Computed values

Task: estimate the r2SCAN result for GaSbSc2 (space group Cmcm, No. 63) (remark: metallic, and in good metals electrons carry most of the heat).
Answer: ratio of bulk to shear moduli (K/G) 1.62, P-wave velocity V_P 5.03 km s⁻¹, shear sound velocity 2.93 km s⁻¹, average speed of sound 3.25 km s⁻¹, Debye temperature 341 K and κ_L,min 0.75 W/m-K

Task: estimate the r²SCAN+rVV10 result for AgAl2CuTe4 (space group I-4, No. 82).
Answer: ratio of bulk to shear moduli (K/G) 2.53, P-wave velocity V_P 3.94 km s⁻¹, shear sound velocity 2.01 km s⁻¹, average speed of sound 2.25 km s⁻¹, Debye temperature 219 K and κ_L,min 0.47 W/m-K